Calculated properties

## ZnH2CdO2Cl2 (P3m1)
DFT (LDA) results
remark: without LO-TO splitting
top optical phonon: 3542 cm⁻¹

## MgCu2GeTe3Se (Cm)
DFT-PBEsol results
remark: without LO-TO splitting
top optical phonon: 271 cm⁻¹

## SnI3 (C2/m)
rVV10 results
remark: without LO-TO splitting
top optical phonon: 194 cm⁻¹

## Fe3Al (Fm-3m)
DFT (LDA) results
remark: without LO-TO splitting
top optical phonon: 376 cm⁻¹